Calculated properties

Compound & Symmetry & System & Theory & Remark & Result \\
\hline
partially F-terminated AlN(0001) (three F to every four top Al atoms) & - & Al atom (in C2H6Al; bonded to 2 C, and to 2 F of the surface) of reacted AlMe2Cl (split into C2H6Al (on Al and F) and Cl (on Al)), coverage 1.00 per nm² & r2SCAN ΔSCF on r2SCAN+rVV10 geometries & its lab check passed, but had no case like this; the slab has an unscreened polarization field; other products may be lower & core-hole screening contribution to the Al 2p3/2 BE shift relative to the substrate signal 0.87 eV \\
gaseous Ga(OMe)2⁺ & - & cation of: dimethoxogallium & ωB97M-V//ωB97X-D3(BJ) & - & ground state multiplicity M 1 \\
single Ru adatom on monolayer MoS2 under 1.5% of biaxial tension & - & - & HSE06+D3(BJ)//r2SCAN+rVV10 & the same calculation in r2SCAN+rVV10 missed its lab check on metal adatoms & atomic adsorption energy with respect to the isolated atom (negative means binding) -2.779 eV \\
interstitial H near the interfaces of HfO₂ on an interfacial SiO₂ layer on Si(110) & - & 2.7 Å into the amorphous SiO2 from interface 3, the second interface of SiO2 with HfO2, bonded to 1 O at charge +1, bonded to 2 Hf at charge -1 & HSE06 hybrid DFT & one site in one model; this method missed its lab check & isotropic 1H hyperfine splitting constant of the atom bearing the most spin density, in the 0 charge state 1450.0 MHz \\
NiAl & Pm-3m & Na on Ni's site & r2SCAN meta-GGA & - & net Bader charge of sodium 0.70 e; local magnetic moment on Na 0.0 μB; Ω_rel 9.9 Å³; minimum Na-Al distance 2.60 Å; minimum Na-Ni distance 2.87 Å \\
monoclinic hafnia & P2₁/c & Sn substituting for Hf adjacent to H in an interstitial position (Sn_Hf–Hᵢ), charge +1, C1 symmetry, local vibrational mode: the highest of 2, mainly a stretch of O-H & HSE06 at r2SCAN's lattice & - & mode frequency (harmonic) 3588 1/cm \\
gaseous Ni(OH) & - & name: hydroxonickel & B2GP-PLYP-D3(BJ)//ωB97X-D3(BJ) & not checked against measurements; a ground state's spin is unsure; spin-contaminated; an electronic state is unsure & anion vertical electron detachment energy (VEDE) 1.39 eV \\
Nb₄N₃ & I4/mmm & W diffusing by the vacancy mechanism, on Nb's site, paired with a vacancy of Nb & optB86b-vdW on r2SCAN geometries & not checked against measurements & solute–vacancy binding energy (positive = attractive) 0.12 eV \\
amorphous Ga-Zn oxide (Ga:Zn = 5:1) & - & Ga atom (bonded to 4 O; 2.90 Å from the defect) at an O vacancy holding two H (charge 0; as two H on metals; the missing O was bonded to 2 Ga and 2 Zn; nearest metals Zn at 1.8 Å, Ga at 2.0 Å, Ga at 2.1 Å, Zn at 2.3 Å and Ga at 3.3 Å) & HSE06 on r2SCAN geometries & such values missed their lab check; a learned potential made the glass & ⁷¹Ga C_Q 12.0 MHz \\
4-cation-layer rutile (P42/mnm) TiO₂(110) slab in vacuum & - & bare & r2SCAN on r2SCAN+rVV10 geometries & not checked against measurements; these methods wrongly put other TiO2 phases below rutile & relative energy with respect to the bulk rutile phase (P42/mnm) 178.2 meV per cation \\
amorphous InGaZnO_x (In/Ga/Zn molar ratio 2/2/1) & - & O atom (bonded to 3 In and 1 Ga; 3.67 Å from the defect) at interstitial H (charge +1; as a hydroxyl; nearest metals Ga at 2.3 Å, Ga at 2.5 Å, Ga at 2.6 Å, In at 2.7 Å and In at 3.5 Å) & LAK on r2SCAN geometries & such values missed their lab check; a learned potential made the glass; includes a lasting rearrangement of the glass & C_Q(¹⁷O) -3.23 MHz \\
gaseous Sn(tfac)2 & - & tfac: trifluoroacetylacetonato & PBE0-D3(BJ) & - & molecular dipole 0.07 D; HOMO eigenvalue -7.43 eV; calculated E_gap (HOMO-LUMO) 5.33 eV; ZPVE 470.4 kJ/mol; S° at T = 298 K 650 J/(mol K); harmonic wavenumber of the strongest infrared band 1682 1/cm \\